GGA-PBEsol gives TiAlCo4 (space group F-43m) a bulk elastic modulus of 177 GPa. GGA-PBEsol predicts that H4PbNCl3 (space group R3) has an elastic-constant Debye temperature TD of 180.6 K. r²SCAN-L predicts that CrB-type scandium monosilicide (at 2.5 GPa) has a mean atomic volume of 17.5 Å^3/atom. GGA-PBEsol predicts that ordered Mg0.25Zn0.75S0.25Te0.75 (space group R3m) (on the lattice of CdZn3STe3) (remark: doubtful) has a total (electronic + ionic) dielectric constant of 10.7. r2SCAN meta-GGA predicts that Ta2Nb3TiC6 (space group P3m1) has a formation energy per atom of -0.78 eV/atom. AM05 predicts that SrMg2N2 (space group P-3m1) (+0.75% uniaxial strain along [1-100]) has a mean atomic volume of 14.4 Å^3/atom. GGA-PBEsol gives La2Pb2S3OCl2 (space group Pm) a total (electronic + ionic) dielectric constant of 11.6. GGA-PBEsol gives HfZr2CN2 (space group Immm) an average DOS within approximately ±0.2 eV of the Fermi level of 0.269 states/eV per atom, an arithmetic mean of the Voigt and Reuss shear moduli of 176.5 GPa, an E_Hill of 432.3 GPa, an orientationally averaged unscreened plasma frequency of 6.992 eV, a mean ρ0 × λ over crystal directions of 9.294 10⁻¹⁶ Ω m² and a Poisson's ratio (Voigt–Reuss–Hill average) of 0.224. sX-LDA predicts that Li3As (space group Pm-3n) has a calculated lowest direct bandgap of 1.180 eV. HSE06 hybrid DFT gives Cu7Si (space group Fm-3m) (-0.5% uniaxial strain along [110]) a mean atomic volume of 11.9 Å^3/atom. DFT-LDA gives YGaGe2 (space group P4/mmm) (remark: doubtful) a mean magnitude of the group velocity on the Fermi surface of 7.935 10⁵ m/s. PET-OMAD-S (machine-learned potential) gives Ag2Al2Se3Te (space group C2) an arithmetic mean of the Voigt and Reuss shear moduli of 16.78 GPa, an E_Hill of 45.68 GPa, a Poisson's ratio (Voigt–Reuss–Hill average) of 0.361, a polycrystalline longitudinal sound velocity of 3.867 km/s, a transverse acoustic velocity vT in polycrystalline form of 1.801 km/s and an elastic-constant Debye temperature TD of 205.3 K.